Computed values

[DFT-HSE06] cadmium scandium indium selenide CdScInSe₄ in P222, #16 (remark: doubtful: it includes the strain energy of another functional's geometry): mixing energy relative to CdIn₂Se₄ and CdSc₂Se₄ in the P4̄2m structure = 8.888 meV per atom